Simulation summary

At the rev-vdW-DF2 level, the reaction Rh(CH2CHCH2)(CO)2* + H* → Rh(CO)2* + CH3CHCH2* on Rh(100) (remark: the saddle is only one stage's, and another may be higher; DFT didn't follow the whole path) shows a TS Rh···C distance (bond cleavage) of 2.51 Å, a forming C-H bond distance at the TS of 1.48 Å, an abs(ν_imag) at the TS, rigid slab of 917 cm⁻¹, a net QTAIM charge on the adsorbate in the transition state of -0.28 e and a change in forward activation energy on including zero-point energy of -0.01 eV.